First-principles data

non-crystalline InGaZnO4, Ga atom (bonded to 4 O; 2.99 Å from the defect) at an O vacancy holding one H (charge +1; as H on metal; the missing O was bonded to 3 In and 1 Zn; nearest metals Zn at 2.1 Å, In at 2.1 Å, In at 2.6 Å, In at 2.8 Å and Ga at 3.0 Å) by r²SCAN (remark: such values missed their lab check; a learned potential made the glass; the structure isn't a minimum in HSE06) -> C_Q(⁷¹Ga) -15.9 MHz, asymmetry parameter of the nuclear quadrupole interaction 0.25